{"formula": "tetragonal ordered In0.25Ga0.25Al0.5Sb", "sg": "P-4m2", "xc": "PET-OMat-S (machine-learned potential)", "minimum optical phonon frequency ω_min at the Γ point (imaginary modes negative) [cm⁻¹]": 41.34}